| Compound | Symmetry | Functional | Remark | Magnetic moment [μB per atom] |
|---|---|---|---|---|
| tetragonal Sr3Er2O5Br2 | I4/mmm | r2SCAN | 4f moments left out | 0.00 |